Computed values

When amorphous Sn8Se51S41 is calculated with r2SCAN+rVV10 (remark: a learned potential made the glass), the mass per unit volume is 3.563 g cm⁻³, the modulus of elasticity is 12.5 GPa, the mean coordination number is 2.19, the average bond length is 2.319 angstrom and the formation energy is 0.0163 eV/atom.

When amorphous Ge37As17Se46 is calculated with r2SCAN+D3 (remark: a learned potential made the glass), the formation energy is -0.0869 eV/atom.

When a-As24Te19.8Se56.2 is calculated with a learned potential, the density (d) is 4.579 g cm⁻³, the total atomic number density is 31.48 atoms/nm³ and the mean coordination number is 2.267.

We ran r2SCAN with HSE06's shift on a-Ge37As11Te27Se25 (remark: a learned potential made the glass) and found that its refractive index at a wavelength of 1550 nm is 3.763.

We ran HSE on amorphous Si62Al33Ti5 oxide (remark: a learned potential made the glass) and found that its calculated bandgap with tail states is 5.24 eV.

When a-(BaO)0.23(TeO2)0.77 is calculated with r2SCAN with HSE06's shift (remark: a learned potential made the glass), the calculated optical band gap Eg from the Tauc plot is 3.70 eV and the refractive index at a wavelength of 633 nm is 2.046.

We ran r²SCAN on amorphous Zn63Ga37 oxide (remark: a learned potential made the glass) and found that its low-frequency dielectric constant is 11.4.

When a-Ge35Sb26Se39 is calculated with r2SCAN+rVV10 (remark: a learned potential made the glass), the mass per unit volume is 5.203 g cm⁻³, the modulus of elasticity is 32.9 GPa, the mean coordination number is 3.00, the average bond length is 2.573 angstrom and the formation energy is -0.0582 eV/atom.